First-principles data

amorphous InGaZnO4 (cooled at 3 K/ps), Ga atom (bonded to 4 O; 3.52 Å from the defect) at interstitial H (charge -1; as H on metal; nearest metals Zn at 1.7 Å, In at 2.0 Å, Ga at 2.4 Å, Zn at 3.0 Å and Ga at 3.1 Å) | HSE06 on r2SCAN geometries (remark: such values missed their lab check; a learned potential made the glass; usually not the lowest form at this charge) | ⁷¹Ga quadrupole coupling C_Q (eQV_zz/h): 16.4 MHz
amorphous indium-gallium oxide (1:1 In:Ga), Ga atom (bonded to 4 O and 1 H; to 5 O without the defect; 1.89 Å from the defect) at an O vacancy holding one H (charge -1; as H on metal; the missing O was bonded to 1 In and 2 Ga; nearest metals Ga at 1.9 Å, Ga at 2.0 Å, In at 2.2 Å, In at 3.1 Å and Ga at 3.2 Å) | DFT (r2SCAN) (remark: such values missed their lab check; a learned potential made the glass; it may ionize in a larger cell; metals trap two of the electrons, and in HSE06 such forms are almost never as stable as charge +1) | ⁷¹Ga quadrupole coupling C_Q (eQV_zz/h): -19.1 MHz | asymmetry parameter η of the electric field gradient tensor: 0.82